Simulation summary

At the r²SCAN with HSE06 band edges level, a C-on-N substitution in anti-ReO3 cuprous nitride (in equilibrium with the competing phases the host would decompose into) shows a formation energy with the Fermi level at midgap of 1.70 eV.
According to r²SCAN+rVV10 with HSE06 band edges, antisite Se on the Al sublattice in Ag$_2$Al$_2$TeSe$_3$ (C2) (growth conditions most conducive to defect formation) (remark: further charges may be stable) has a formation energy with the Fermi level at midgap of 2.46 eV.